the reaction Ru(Me-amd)2(CO)2* + H* → Ru(Me-amd)(CO)2* + HMe-amd* on Ru(0001) (HMe-amd: N,N'-dimethylacetamidine, Me-amd: N,N'-dimethylacetamidinate) was studied in optB88-vdW//rev-vdW-DF2 (remark: this method puts whole depositions too far uphill), where its ΔE_rxn (species adsorbed separately) equals -1.34 eV.

Within RPBE//rev-vdW-DF2, the reaction MoO2F2* + B* → MoO2F* + BF* on Mo(110) (remark: this method puts whole depositions too far uphill) is found to have a ΔE_rxn (species adsorbed separately) of -0.71 eV.